Crystal, Space group, System, Method, Result
Gd2Si2O7(01-1) surface, P-1, O termination above O and GdO, r2SCAN meta-GGA, moment within spheres of topmost atoms (Gd) 6.80 μB
Y2NiIr4Si3 (yttrium nickel iridium silicide), P-4m2, "(112) surface plane, IrSi termination above Y2NiIr2Si", r2SCAN meta-GGA, moment within spheres of topmost atoms (Ni) 0.29 μB
Cs2KCoF6, Immm, "(101) surface, ending in half a plane of K over Cs", r²SCAN+U, moment within spheres of topmost atoms (Co) 3.12 μB
Ti3VN4 (titanium vanadium nitride), Cmmm, "(110) surface plane, half a plane of Ti termination above 2 N", r2SCAN meta-GGA, moment within spheres of topmost atoms (V) 1.22 μB
SrRuTaO6 (strontium ruthenium tantalum oxide), P312, "(0001) surface plane, half a plane of Sr termination above 3 O", r2SCAN meta-GGA, moment within spheres of topmost atoms (Ru) 1.55 μB
Sr6BiFeB6O18(31-42) surface, R-3, 2 O termination above O, r²SCAN+U, moment within spheres of topmost atoms (Fe) 3.93 μB
NiAs-type NiTe, P63/mmc, "(10-11) surface, ending in half a plane of Ni over Te", r2SCAN meta-GGA, moment within spheres of topmost atoms (Ni) 0.03 μB
MnAl12, Im-3, "(100) surface, ending in 4 Al over MnAl4", r2SCAN meta-GGA, moment within spheres of topmost atoms (Mn) 2.76 μB
zircon-type YbPO4(100) surface, -, O termination above YbPO2, r2SCAN meta-GGA, moment within spheres of topmost atoms (Yb) 0.92 μB
FeSbO2F2(11-1) surface, C2/c, F termination above Sb, r²SCAN+U, moment within spheres of topmost atoms (Fe) 3.92 μB
Ca4RuO6 (calcium ruthenium oxide), R-3c, "(11-20) surface plane, Ca2O2 termination above Ca", r2SCAN meta-GGA, moment within spheres of topmost atoms (Ru) 1.04 μB
Fe2Pt3 intermetallic, Fdd2, "(100) surface plane, Pt termination above Fe", r2SCAN meta-GGA, moment within spheres of topmost atoms (Pt) 0.39 μB; moment within spheres of topmost atoms (Fe) 3.42 μB